Simulation summary

GaAlNi (Amm2, No. 38) / PET-OMat-S (machine-learned potential) / formation energy from the elements -0.4 eV per atom
Au$_3$Pt (C2/m, No. 12) / DFT (PBEsol) / formation energy from the elements 0.0 eV per atom
HgGeSe (P3m1, No. 156) / DFT (PBEsol) / formation energy from the elements -0.1 eV per atom
AgLiPd$_2$Ti$_2$ (Amm2, No. 38) / WC / formation energy from the elements -0.3 eV per atom
AuBa$_2$Sb (R-3m, No. 166) / r2SCAN meta-GGA / formation energy from the elements -1.1 eV per atom
CuNa$_4$KO$_2$Se (P4/mmm, No. 123) / N12 / formation energy from the elements -1.0 eV per atom
V$_3$TiC$_2$P$_2$ (P3m1, No. 156) / WC / formation energy from the elements -0.9 eV per atom
ordered Cs$_{0.5}$Rb$_{0.5}$InI$_3$ (Cm, No. 8) / PET-OMAD-S+D3(BJ) (machine-learned potential) / formation energy from the elements -1.2 eV per atom